First-principles data

1. beta-Si3N4 (P63/m), P on Si's site next to a vacancy of N, charge +1, spin 1/2, on the N site with 3 Si at a mean 1.74 Å, about C1 symmetry, nucleus: Si with 4 N at 1.72 to 1.75 Å, 2.91 Å from the atom with the most spin: HSE (remark: this charge is never the stable one; the isotropic part lacks core polarization) ²⁹Si A-tensor principal component of least magnitude -20.2 MHz, intermediate-magnitude principal value of the ²⁹Si hyperfine tensor -20.3 MHz, largest-magnitude principal component of A(²⁹Si) -26.2 MHz
2. silicon-I, S_Si center, charge +1, spin 1/2, about C3v symmetry, nucleus: Si with 3 Si at 2.35 Å and 1 S at 2.42 Å, 3.97 Å from the atom with the most spin: HSE (remark: the isotropic part lacks core polarization) ²⁹Si A-tensor principal component of least magnitude -9.22 MHz, intermediate-magnitude principal value of the ²⁹Si hyperfine tensor -9.22 MHz, largest-magnitude principal component of A(²⁹Si) -40.4 MHz
3. low quartz (silicon dioxide), C_Si–Cuᵢ center, charge 0, spin 1/2, about C2 symmetry, nucleus: Si with 4 O at 1.59 to 1.67 Å, 3.76 Å from the atom with the most spin, mean of 2 alike: HSE (remark: the isotropic part lacks core polarization) ²⁹Si A-tensor principal component of least magnitude 0.25 MHz, intermediate-magnitude principal value of the ²⁹Si hyperfine tensor 1.00 MHz, largest-magnitude principal component of A(²⁹Si) 1.24 MHz
4. sinoite (disilicon dinitride oxide), P_Si–Hᵢ center, charge -1, spin 1/2, about C1 symmetry, nucleus: Si with 3 N at 1.64 to 1.75 Å and 1 O at 1.65 Å, 4.1 Å from the atom with the most spin: HSE (remark: this charge is never the stable one; the isotropic part lacks core polarization) ²⁹Si A-tensor principal component of least magnitude -6.88 MHz, intermediate-magnitude principal value of the ²⁹Si hyperfine tensor -7.27 MHz, largest-magnitude principal component of A(²⁹Si) -10.5 MHz
5. 4H-silicon carbide (P6₃mc), As_Si–Oᵢ center, 4H polytype, charge 0, spin 1/2, on the quasi-cubic site of Si, about C1 symmetry, nucleus: Si with 4 C at 1.88 to 1.89 Å, 2.73 Å from the atom with the most spin: HSE (remark: this charge is never the stable one; probably depends on the cell's size; rough, as it's sensitive to the k-mesh; the isotropic part lacks core polarization) ²⁹Si A-tensor principal component of least magnitude -24.3 MHz, intermediate-magnitude principal value of the ²⁹Si hyperfine tensor -24.5 MHz, largest-magnitude principal component of A(²⁹Si) -29.9 MHz